GaInScZr (P4mm)
functional: WC
remark: doubtful
avg. Fermi velocity v$_F$: 2.468 10⁵ m/s

hafnium mononitride (HfN) (P6$_3$/mmc)
functional: rev-vdW-DF2
remark: doubtful
avg. Fermi velocity v$_F$: 5.267 10⁵ m/s

Sc$_2$ZnZr (P4/mmm)
functional: DFT-HSE06
remark: doubtful
avg. Fermi velocity v$_F$: 2.851 10⁵ m/s

Ba$_3$Ca (P4/mmm)
functional: r2SCAN+SOC
remark: doubtful
avg. Fermi velocity v$_F$: 1.930 10⁵ m/s

ErAg2In (Fm-3m)
functional: DFT-PBEsol
remark: doubtful
avg. Fermi velocity v$_F$: 1.552 10⁵ m/s

AuAgCuIn (P3m1)
functional: r2SCAN+SOC
remark: doubtful
avg. Fermi velocity v$_F$: 8.740 10⁵ m/s

niobium subcarbide (Nb$_2$C) (P$\bar{3}$m1)
functional: DFT-r2SCAN
remark: doubtful
avg. Fermi velocity v$_F$: 3.140 10⁵ m/s

TiPtNiZn (I-4m2)
functional: r2SCAN+rVV10
avg. Fermi velocity v$_F$: 1.887 10⁵ m/s

PoZr (P6$_3$/mmc)
functional: DFT-PBEsol
remark: doubtful
avg. Fermi velocity v$_F$: 3.572 10⁵ m/s

MgPt$_2$Y (P4/mmm)
functional: rVV10
remark: doubtful
avg. Fermi velocity v$_F$: 6.916 10⁵ m/s

Ti3Ga (Pm-3m)
functional: DFT-r2SCAN
remark: doubtful
avg. Fermi velocity v$_F$: 2.099 10⁵ m/s

AsTe2 (P-3m1)
functional: PBEsol+D3(BJ)
remark: doubtful
avg. Fermi velocity v$_F$: 9.363 10⁵ m/s